| Compound | Symmetry | Theory | Remark | Result |
|---|---|---|---|---|
| Ruddlesden–Popper Ba₃Sn₂O₇ | - | DFT-PBE | - | elastic constant C33 195.2 GPa; elastic constant C44 53.71 GPa; Poisson's ratio (Hill average) 0.261; longitudinal speed of sound in a polycrystal 5.368 km/s; transverse speed of sound in a polycrystal 3.052 km/s; elastic Debye temperature 401.6 K |
| ordered ZrS₀.₅Se₁.₅ | No. 156 | GFN1-xTB (tight binding) | doubtful: it relaxed to a cell whose proportions differ from the given one's by over 8% | elastic constant C33 68.82 GPa; elastic constant C44 2.77 GPa; Poisson's ratio (Hill average) 0.378 |